Calculated properties

Task: estimate the vdW-DF-cx result for In2GaSb3 (P3m1) (remark: doubtful: it includes the strain energy of another functional's geometry).
Answer: formation energy -0.04 eV per atom

Task: estimate the HSE06 result for KNaHOCl (Pm) (remark: doubtful: it includes the strain energy of another functional's geometry).
Answer: formation energy -1.61 eV per atom

Q: What does TPSS give for Mg2AgInS4 (Cm) (remark: doubtful: it includes the strain energy of another functional's geometry)?
A: The formation energy is -0.92 eV per atom.

Q: What does PBEsol give for MoPtNi2 (I-4m2)?
A: The mean atomic volume is 12.7 Å³/atom.